Simulation summary

1. TiTaZnC (R3m, no. 160), (11-20) surface, 9.2 Å thick: HSE06 calculated band gap 0.00 eV
2. LuFe4Ge2 (P4_2/mnm, no. 136), (100) surface, 7.0 Å thick: HSE12 calculated band gap 0.00 eV
3. MgC2 (P4_2/mnm, no. 136), (110) surface, 13.9 Å thick: HSE06 calculated band gap 3.63 eV
4. Mg3Pt7 (C2/m, no. 12): r2SCAN calculated band gap 0.00 eV
5. Pd6Zn2B (Fm-3m, no. 225): HSE06 calculated band gap 0.00 eV
6. Sc2In3GaN6 (C2/m, no. 12): PBEsol calculated band gap 0.47 eV
7. FeRhAl2 (P4/mmm, no. 123), (110) surface, 8.2 Å thick: optB88-vdW calculated band gap 0.00 eV
8. LiGeBiTe3 (P3m1, no. 156), (11-20) surface, 8.5 Å thick: HSE06 calculated band gap 1.35 eV
9. TiTa4Nb5 (P4/mmm): HSEsol+SOC calculated band gap 0.00 eV
10. Sc5Ag4Zn (P4/mmm, no. 123), (110) surface, 4.8 Å thick: r2SCAN calculated band gap 0.00 eV
11. AgZn2Ga (R3m, no. 160), (11-20) surface, 7.3 Å thick: HSE06 calculated band gap 0.00 eV
12. Ca2Nb2SnGe (Cmcm, no. 63): r2SCAN calculated band gap 0.00 eV